crystal  system  method  remark  copper–oxygen bond length [Å]  length of the Cu-O bond to the adsorbed species [Å]
clean (111)-oriented Cu₂O surface  surface Cu atom (bonded to O, and to O of the adsorbate; 0.6 Å below the adsorbate-free surface's top heavy atom) beside intact adsorbed acetylacetone (enol), coverage 0.81 per nm²  r2SCAN+rVV10  another termination may be more stable; the surface is metastable, as it has a lower form; includes a rearrangement of the slab  1.84  1.85